compound, space group, case, method, remark, specific surface energy [J m-2]
AlRuNbMg (1 1 0), "F-43m, No. 216", slab thickness = 8.8 Å, HSE06 hybrid DFT, doubtful: it includes the strain energy of another functional's geometry, 2.07
MnCoZn2, I4/mmm, "(100) surface, 7.3 Å film", r2SCAN meta-GGA, -, 1.66
ScPtAgZn, F-43m, "(110) surface, 4.5 Å film", DFT-LDA, doubtful: it includes the strain energy of another functional's geometry, 1.61
InAgBaP2 (1 1 0), "C2/m, No. 12", slab thickness = 8.1 Å, vdW-DF-C09, doubtful: it includes the strain energy of another functional's geometry, 0.75
RuIr3, P4/mmm, "(110) surface, 9.5 Å film", GGA-PBEsol, -, 3.38
Zn2MgTe3 (0 1 0), "Cc, No. 9", slab thickness = 13.2 Å, HSE06 hybrid DFT, -, 0.31
PtCo2Rh (1 0 0), "I-4m2, No. 119", slab thickness = 3.7 Å, HSE06 hybrid DFT, doubtful: it includes the strain energy of another functional's geometry, 1.82
BeTlBr3, C2/m, "(001) surface, 16.3 Å film", r2SCAN meta-GGA, -, 0.05
PdPtZrMg (1 1 0), "F-43m, No. 216", slab thickness = 11.4 Å, r2SCAN meta-GGA, -, 1.42
Pt2YbB (11-20), "P6222, No. 180", slab thickness = 3.6 Å, HISS, doubtful: it includes the strain energy of another functional's geometry, 1.39
Ag3Pt2 (1 0 1), "I4/mmm, No. 139", slab thickness = 8.3 Å, r2SCAN meta-GGA, -, 1.31
ordered Hf0.5Ti0.5Ag (1 1 0), "P4mm, No. 99", slab thickness = 7.1 Å, r2SCAN meta-GGA, -, 1.76